Computed values

We ran PBEsol on HSE06 geometries on B on Al's site next to interstitial H in wurtzite AlN (P63mc) (charge 0, spin 1/2, about Cs symmetry, nucleus: N with 1 B at 1.60 Å and 3 Al at 1.92 to 1.93 Å, 1.6 Å from the atom with the most spin, mean of 2 alike) (remark: this charge is never the stable one) and found that its ¹⁴N isotropic hyperfine coupling constant is 7.80 MHz, its ¹⁴N dipolar HFCC A_dip (A∥ = A_iso + 2A_dip) is 2.32 MHz, its ¹⁴N quadrupole coupling constant e²qQ/h is 1.45 MHz and its integrated spin magnetization in the atom's Voronoi volume is 0.050 electrons.
We ran DD-PBE0 on HSE06 geometries on C replacing B paired with C replacing B in c-boron nitride (charge -1, spin 1/2, about C1 symmetry, nucleus: N with 3 B at 1.47 to 1.49 Å, 1.95 Å from the atom with the most spin) (remark: this charge is never the stable one) and found that its ¹⁴N isotropic hyperfine coupling constant is 80.2 MHz, its ¹⁴N dipolar HFCC A_dip (A∥ = A_iso + 2A_dip) is 15.4 MHz, its ¹⁴N quadrupole coupling constant e²qQ/h is -1.61 MHz and its integrated spin magnetization in the atom's Voronoi volume is 0.265 electrons.